Computed values

Task: estimate the LAK on r2SCAN geometries result for interstitial H (charge 0; as H on metal; nearest metals Zn at 1.6 Å, In at 2.0 Å, Zn at 2.5 Å, Zn at 2.7 Å and Ga at 3.0 Å) in amorphous InGaZnO4 (remark: not checked against measurements; a learned potential made the glass; the structure isn't a minimum in HSE06; this form is never the stable one in HSE06).
Answer: root-mean-square width of the entire electron spin resonance spectrum arising from indium, gallium and hydrogen hyperfine interactions 22.0 mT, root-mean-square width of the entire electron spin resonance spectrum arising from indium, gallium and hydrogen hyperfine interactions (neglecting the nucleus that broadens it most) 10.4 mT and fractional spin participation ratio in a supercell of approximately 170 atoms 0.081